HSE06 predicts that PbCdSn2Sb4 in I-4 has a calculated energy band gap of 0.00 eV.
r2SCAN gives Hf2AlC in R-3m a near-Fermi-level density of states (DOS, window half-width ≈ 0.2 eV) of 0.248 states/eV per atom and an average band velocity magnitude at E_F of 6.440 10⁵ m/s.
PBEsol predicts that Ta2V3N5 in P-6m2 has an elastic tensor component C33 of 895.4 GPa, an elastic tensor component C44 of 257.1 GPa, a polycrystalline Poisson's ratio ν (Hill average) of 0.205, a polycrystalline longitudinal sound velocity of 8.177 km s⁻¹, an aggregate shear-wave velocity V_S of 4.980 km s⁻¹ and a Debye characteristic temperature from elastic data of 777.7 K.
HSE06 gives K2Ag2ThS4 in C2/m a CBM effective mass of 0.59 m_e.
r2SCAN gives CaFe2Al3 in P4/mmm ([110]–[001] shear strain: +2.25%) a softest optical mode frequency at q = 0 (negative if unstable) of 115.4 cm⁻¹.
r2SCAN+SOC gives Ca2Pt3Rh in R-3m a near-Fermi-level density of states (DOS, window half-width ≈ 0.2 eV) of 0.369 states/eV per atom.
BEEF-vdW gives Ta2Nb2CN in P3m1 a calculated energy band gap of 0.00 eV.
r2SCAN+D3(BJ) predicts that HfPt2S6 in C2/m has a Hf-site bond length averaged over the 6 nearest neighbours of 2.536 Å.
PBEsol predicts that monoclinic AlNbO4 in C2/m (+1% biaxial strain in the (001) plane) has a cell volume per atom of 11.9 Å³ per atom.
LDA gives Sr3OS2 in P-3m1 a cell volume per atom of 22.3 Å³ per atom.
rVV10 predicts that GaGeTe in C2/m (+2.25% strain applied along the [100] axis) (remark: doubtful: it relaxed to a cell whose proportions differ from the given one's by over 8%) has a strain energy per atom of 3.187 meV atom⁻¹ and a σ (uniaxial, tension positive) of 1.545 GPa.
HSE06 predicts that Ga5N4As in I-4m2 has a cell volume per atom of 13.2 Å³ per atom.
HISS+SOC predicts that ordered Cd0.5Hg0.5S0.25Se0.75 in P3m1 has a cell volume per atom of 27.6 Å³ per atom.
EAM (force field) gives NiAu4Ag in P4/mmm a softest optical mode frequency at q = 0 (negative if unstable) of 44.40 cm⁻¹.
HSE06 predicts that Ni2P in I4/mcm (at 8 GPa) (remark: without LO-TO splitting) has an ω_max(Γ) of 458 cm⁻¹.
r2SCAN+rVV10 predicts that B3P2N in Cmcm has a mean nearest-neighbour (NN) distance of phosphorus for a coordination number of 3 of 1.865 Å.
r2SCAN gives Mo2Cr3Fe in R-3m (at 4 GPa) a softest optical mode frequency at q = 0 (negative if unstable) of 129.3 cm⁻¹.
HSE06 gives In2AlP2As in I-4m2 a calculated smallest valence-to-conduction band gap at the same k-point of 1.727 eV.
PBEsol gives Mg4SnZnO6 in C2/m a calculated energy band gap of 1.12 eV.
PET-OMAD-S (machine-learned potential) gives CaAl2Si2-type BaMg2As2 in P-3m1 a total-energy difference E − E_I4/mmm of -22.58 meV atom⁻¹.
rev-vdW-DF2 predicts that La3LuSe4F4 in Imm2 has a calculated energy band gap of 2.53 eV.
HSE06 predicts that MgNb2S6 in C2/m has a calculated energy band gap of 2.05 eV.
PBEsol gives VMn2 in I4/mmm an E_f of -0.14 eV per atom.
r2SCAN predicts that PtCu2Al4 in Cmmm has a cell volume per atom of 14.5 Å³ per atom.